crystal & symmetry & system & functional & remark & nuclear quadrupole coupling constant of ⁵⁵Mn [MHz] & η_Q \\
\hline
BN & F-43m & Mn substitutional on B, charge 0, spin 2, about D2d symmetry, nucleus: Mn with 4 N at 1.81 to 1.82 Å, part of the defect and with the most spin & HSE & not checked against measurements; the ground state is unsure & 12.4 & 0.00 \\
wurtzite GaN & P63mc & B on Ga's site next to Mn on Ga's site, charge 0, spin 2, about C1 symmetry, nucleus: Mn with 4 N at 1.98 to 2.00 Å, part of the defect and with the most spin & HSE & not checked against measurements & -23.2 & 0.38 \\